Calculated properties

1. orthorhombic Y₄GaS₂ (space group Cmcm): r2SCAN formation energy -1.5 eV per atom